Computed values

Formula  System  Functional  Remark  log10 of the uptake rate ratio of W(110) to SiO₂ at 150 °C  log10 of the uptake rate ratio of W(110) to SiO₂ at 250 °C  log10 of the uptake rate ratio of W(110) to SiO₂ at 350 °C
pair of bare W(110) and, as its reference, amorphous SiO₂ with 4.1 OH/nm²  initial uptake of methoxo(methyl)bis(methylcyclopentadienyl)hafnium after the inhibitor butanal (100 Pa; a full layer wherever it stays), precursor at 10 Pa  transition-state theory on optB88-vdW//r2SCAN+rVV10 (no better than guessing on published processes)  r2SCAN+rVV10 missed its lab check on sticking probabilities; first steps on ideal surfaces, not a film's selectivity; one patch of a glass that a learned potential made; the reference surface relaxed to a lower form; the slab has a lower form; this approach missed its lab check on selectivity; uptake on W(110) may be too high  -19.0  -17.0  -15.4